Computed values

With SOGGA, we obtain for La3RuPb in Pm-3m a density of electronic states g(E) within roughly 0.2 eV on either side of the Fermi level of 0.599 states/eV per atom, a shear modulus (VRH average) of 27.98 GPa, an aggregate Young's modulus Y (VRH) of 72.39 GPa, a C11 of 103.3 GPa, a C12 of 36.08 GPa and a C44 of 24.74 GPa.